Calculated properties

| crystal | case | functional | result |
|---|---|---|---|
| gaseous MnH⁺ | sextet, cation of: manganese monohydride | ωB97X-D3(BJ) | Mn–H interatomic distance 1.611 angstrom |
| gaseous MnH(CO)5⁻ | doublet, anion of: pentacarbonylhydridomanganese | ωB97X-D3(BJ) | Mn–H interatomic distance 1.583 angstrom; minimum Mn–C distance between central atom and ligand 1.783 angstrom; longest Mn–C distance from the central atom to a ligand 2.332 angstrom; C-Mn-C bond angle (min.) 83 °; maximum C-Mn-C angle 174 °; minimum bond angle θ(C–Mn–H) 78 ° |
| gaseous MnH⁻ | sextet, anion of: manganese monohydride | ωB97X-D3(BJ) | Mn–H interatomic distance 1.803 angstrom |